Calculated properties

crystal; symmetry; functional; result
Bi7ScTi6O24; P1; r2SCAN; "hole mass (at 8° from b) 2.5 m_e; hole mass (at 8° from a) 8.7 m_e"
Ca3Ni2Cu2P4; P-3m1; r2SCAN; bulk modulus 90 GPa
C15H13NO7S; P-1; r2SCAN+rVV10; "mean Bader charge (C) 0.18 e; mean Bader charge (H) 0.08 e; mean Bader charge (O) -1.03 e; mean Bader charge (N) 0.37 e; mean Bader charge (S) 3.15 e"
Ca2La6CoRu; Fm-3m; r2SCAN; "colour CIELAB (L*) 78; colour CIELAB (a*) -1; colour CIELAB (b*) -1; colour CIELAB (C*) 1"
Mg5Pt6Sb; Immm; r2SCAN; formation energy -0.79 eV/atom
Mn2IBr2F; P3m1; r2SCAN+U+rVV10; Curie Weiss temperature -29 K
YGeSe; P4/nmm; r2SCAN; "interband ε2 (3 eV) 5.3; interband ε2 (5 eV) 6.9"
Mg5Pt4Au; P4/mmm; r2SCAN; "nearest neighbours (Mg–Pt) 2.71 Å; nearest neighbours (Mg–Au) 2.85 Å"